1. gaseous HNC, name: hydrogen isocyanide: binary-encounter-Bethe (BEB) theory on Hartree-Fock orbitals with an ωB97M-V threshold (remark: not checked against measurements) k_ion (Maxwellian electrons, kBT = 2 eV) 3.7e-17 m³/s, k_ion (Maxwellian electrons, kBT = 3 eV) 4.4e-16 m³/s, k_ion (Maxwellian electrons, kBT = 5 eV) 3.6e-15 m³/s, k_ion (Maxwellian electrons, kBT = 10 eV) 2.2e-14 m³/s